First-principles data

formula & space group & system & functional & remark & result \\
\hline
HfIr2 & Fd-3m & - & PBEsol & - & bulk modulus 281 GPa \\
Ag2Tl2AsCl & Pmn21 & uniaxially strained by -1% along [001] & PET-MAD-S 1.6 (machine-learned potential) & - & volume 27.9 Å³/atom \\
La5YO9 & R3 & (0001) biaxial strain, ε = +1.2% & SevenNet-0 (machine-learned potential) & - & volume 16.3 Å³/atom \\
B4Al2P5As & Pmm2 & - & PBEsol & doubtful & elastic Debye temperature 709.9 K \\